Calculated properties

compound	space group	system	theory	remark	result
Ti<sub>5</sub>Al<sub>11</sub>	C2/m, #12	(001) surface plane	the study of adsorption in HSE06 (starting from r2SCAN's structures)	-	E<sub>ads</sub>(H) from HSE06 -0.52 eV; E<sub>ads</sub>(N) from HSE06 -1.37 eV; ΔΔE_ads(H − N) from HSE06 hybrid DFT 0.85 eV
Ca3AgAlAs2Se2	P2/m, no. 10	-	hybrid DFT (HSE06)	-	net spin moment 0.00 μB per atom
ordered IrGa<sub>0.5</sub>Al<sub>0.5</sub>	Fm-3m, #225	-	DFT (r2SCAN)	-	ΔE<sub>f</sub> -0.72 eV per atom
Rb3AgMg4(PO4)4·4H2O	P1	-	DFT (r2SCAN)	-	shear modulus G 27 GPa; elastic modulus 69 GPa
orthorhombic PrAlO<sub>3</sub>	-	-	hybrid DFT (HSE06)	4f levels left out	theoretical min. direct gap 5.02 eV
BiRhWO<sub>6</sub>	P3, #143	-	DD-r2SCANH with spin-orbit coupling	-	minimum direct energy gap less the fundamental gap with the dielectric-dependent hybrid DD-r²SCANH 0.29 eV
cubic antiperovskite Ni<sub>3</sub>ZnN	-	(310) surface plane, spin-restricted	DFT (r2SCAN)	-	vacuum work function 4.78 eV
LaCuAl<sub>3</sub>	P2<sub>1</sub>/m, #11	-	DFT (r2SCAN)	-	ΔE<sub>f</sub> -0.48 eV per atom
CuP<sub>15</sub>	P-1, #2	-	hybrid DFT (HSE06)	-	theoretical bandgap 1.75 eV
CsRbCuAs	Pmn2<sub>1</sub>, #31	start: r²SCAN	GW (G0W0@r2SCAN)	-	theoretical bandgap 1.14 eV
YRhMoO<sub>6</sub>	P2<sub>1</sub>/c, #14	-	hybrid DFT (HSE06)	-	theoretical bandgap 2.10 eV
PbI<sub>2</sub>	Cccm, #66	carriers: holes	HSE06 with spin-orbit coupling where it matters, averaged at 300 K, over all directions	-	average effective mass of holes with the HSE06 hybrid functional 0.41 mₑ